Calculated properties

compound  space group  functional  result
Cu₂Pt₅Rh  Pbam, orthorhombic  DFT-r2SCAN  Pt–Cu nearest-neighbor distance 2.70 Å; Rh–Pt nearest-neighbor distance 2.70 Å; nearest-neighbour Pt–Pt distance 2.71 Å
Ga₃CsI₈  C2/m, monoclinic  r2SCAN+rVV10  Ga–I nearest-neighbor distance 2.54 Å; Cs–I nearest-neighbor distance 3.83 Å
C₁₅H₁₆F₃NO₄  P-1, triclinic  r2SCAN+rVV10  H–N nearest-neighbor distance 1.02 Å; C–H nearest-neighbor distance 1.08 Å; C–O nearest-neighbor distance 1.22 Å; C–F nearest-neighbor distance 1.34 Å; nearest-neighbour C–C distance 1.38 Å
Pt₆MgSb  P4/mmm, tetragonal  DFT-r2SCAN  nearest-neighbour Pt–Pt distance 2.76 Å; Mg–Pt nearest-neighbor distance 2.79 Å; Pt–Sb nearest-neighbor distance 2.81 Å
V5Mo4Mn  P4/mmm  DFT-r2SCAN  V–Mn nearest-neighbor distance 2.63 Å; V–Mo nearest-neighbor distance 2.63 Å
Cu₆Pd₁₂Zr  R-3, rhombohedral  DFT-r2SCAN  Pd–Cu nearest-neighbor distance 2.65 Å; nearest-neighbour Pd–Pd distance 2.66 Å; Zr–Pd nearest-neighbor distance 2.77 Å
Al₅Cu₆Mg₂  Pm-3, cubic  DFT-r2SCAN  Cu–Al nearest-neighbor distance 2.44 Å; Mg–Cu nearest-neighbor distance 2.81 Å
CaIrGa3Al  Pmma  DFT-r2SCAN  Ir–Al nearest-neighbor distance 2.36 Å; Ir–Ga nearest-neighbor distance 2.62 Å; Ca–Ir nearest-neighbor distance 2.93 Å